Simulation summary

| Formula | System | Theory | Remark | Bond dissociation energy at 0 K [eV] |
|---|---|---|---|---|
| gas-phase dissociation 4-CF3C6H4NH2 → C7H5F3N (SMILES [NH]c1ccc(C(F)(F)F)cc1) + H | parent molecule: 4-(trifluoromethyl)aniline | PBE0-D3(BJ)//ωB97X-D3(BJ) | not checked against measurements | 3.88 |
| gas-phase dissociation SiMeI2 → SiI2 + CH3 | - | B2GP-PLYP-D3(BJ)//ωB97X-D3(BJ) | not checked against measurements | 2.11 |
| the gas-phase dissociation MoOFCl → MoOF + Cl | - | CCSD(T)//ωB97X-D3(BJ) | not checked against measurements; some of this molecule's thresholds have a large triples correction | 4.28 |
| gas-phase dissociation BMe(OH) → B(OH) + CH3 | - | CCSD(T)//ωB97X-D3(BJ) | not checked against measurements | 2.25 |
| gas-phase dissociation Al(NMe3) → Al + NMe3 | - | CCSD(T)//ωB97X-D3(BJ) | not checked against measurements | 0.66 |
| gas-phase bond fission of WO(OH) yielding W(OH) + O | - | PBE0-D3(BJ)//ωB97X-D3(BJ) | not checked against measurements; a ground state's spin is unsure | 7.72 |
| gas-phase dissociation ZrCl(OEt) → ZrCl + OEt | - | PBE0-D3(BJ)//ωB97X-D3(BJ) | not checked against measurements; a ground state's spin is unsure; a structure keeps a stray imaginary mode | 5.01 |
| gas-phase dissociation TiF4(NCMe) → TiF3(NCMe) + F | NCMe: acetonitrile | r2SCAN-D4//ωB97X-D3(BJ) | not checked against measurements | 5.70 |
| gas-phase bond fission of TiOBr yielding TiBr + O | - | CCSD(T)//ωB97X-D3(BJ) | not checked against measurements; some of this molecule's thresholds have a large triples correction | 7.26 |
| gas-phase dissociation CuF(vtms) → Cu(vtms) + F | vtms: vinyltrimethylsilane | PBE0-D3(BJ)//ωB97X-D3(BJ) | not checked against measurements | 5.60 |
| gas-phase dissociation Li(dmae) → Li + dmae | dmae: 2-dimethylaminoethoxo | CCSD(T)//ωB97X-D3(BJ) | not checked against measurements | 4.39 |
| the gas-phase dissociation BH2(SiMe3) → BH(SiMe3) + H | - | B2GP-PLYP-D3(BJ)//ωB97X-D3(BJ) | not checked against measurements | 4.20 |
| gas-phase bond fission of AlBr₃ yielding AlBr₂ + Br | - | CCSD(T)//ωB97X-D3(BJ) | not checked against measurements | 4.19 |
| gas-phase dissociation Si(OtBu)2 → Si(OtBu) + OtBu | - | ωB97M-V//ωB97X-D3(BJ) | not checked against measurements | 4.86 |
| gas-phase dissociation Mo(iPrCp)2H2 → Mo(iPrCp)H2 + iPrCp | - | ωB97M-V//ωB97X-D3(BJ) | not checked against measurements | 4.95 |
| gas-phase bond fission of AlHBr₂ yielding AlBr₂ + H | - | r2SCAN-D4//ωB97X-D3(BJ) | not checked against measurements | 3.31 |
| the gas-phase dissociation Ru(allyl)2(cod) → Ru(allyl)(cod) + allyl | cod: 1,5-cyclooctadiene | PBE0-D3(BJ)//ωB97X-D3(BJ) | not checked against measurements | 2.27 |
| gas-phase dissociation Nb(OEt)4 → Nb(OEt)3 + OEt | - | PBE0-D3(BJ)//ωB97X-D3(BJ) | not checked against measurements; a structure keeps a stray imaginary mode | 3.84 |
| gas-phase dissociation BMe3 → BMe2 + CH3 | - | ωB97M-V//ωB97X-D3(BJ) | not checked against measurements | 4.48 |
| gas-phase dissociation P(OEt) → P + OEt | - | ωB97M-V//ωB97X-D3(BJ) | not checked against measurements; a structure keeps a stray imaginary mode | 3.30 |
| gas-phase dissociation RhCp(NCMe) → Rh(NCMe) + Cp | NCMe: acetonitrile | ωB97M-V//ωB97X-D3(BJ) | not checked against measurements | 3.01 |
| the gas-phase dissociation TeOF4 → TeOF3 + F | - | ωB97M-V//ωB97X-D3(BJ) | not checked against measurements; unsure, as CCSD(T) disagrees | 3.04 |
| gas-phase dissociation Cu(acac)(C2H4) → Cu(C2H4) + acac | acac: acetylacetonato | r2SCAN-D4//ωB97X-D3(BJ) | not checked against measurements | 5.04 |
| gas-phase dissociation InHEt2 → InHEt + C2H5 | - | ωB97M-V//ωB97X-D3(BJ) | not checked against measurements | 2.48 |
| gas-phase bond fission of RuF₂Cl₂ yielding RuF₂Cl + Cl | - | ωB97M-V//ωB97X-D3(BJ) | not checked against measurements; a ground state's spin is unsure | 2.06 |
| Ru(CO)₃(PH₃) → Ru(CO)₃ + PH₃ (gas phase) | - | ωB97M-V//ωB97X-D3(BJ) | not checked against measurements | 1.49 |
| the gas-phase dissociation HfCl2(NH3) → HfCl2 + NH3 | - | B2GP-PLYP-D3(BJ)//ωB97X-D3(BJ) | not checked against measurements; spin-contaminated | 0.83 |
| splitting of NiO(g) into atomic nickel and atomic oxygen | - | CCSD(T)//ωB97X-D3(BJ) | not checked against measurements; some of this molecule's thresholds have a large triples correction | 4.07 |
| gas-phase dissociation GeCl3(OtBu) → GeCl3 + OtBu | - | B2GP-PLYP-D3(BJ)//ωB97X-D3(BJ) | not checked against measurements | 3.82 |
| CF₃CH₂OH → CF₃ + CH₂OH (gas phase) | parent molecule: 2,2,2-trifluoroethanol | ωB97M-V//ωB97X-D3(BJ) | not checked against measurements | 4.12 |
| gas-phase dissociation Mg(EtCp) → Mg + EtCp | - | B2GP-PLYP-D3(BJ)//ωB97X-D3(BJ) | not checked against measurements | 1.90 |
| the gas-phase dissociation CF3CH2I → CF3CHI + H | parent molecule: 1,1,1-trifluoro-2-iodoethane | ωB97M-V//ωB97X-D3(BJ) | not checked against measurements | 4.27 |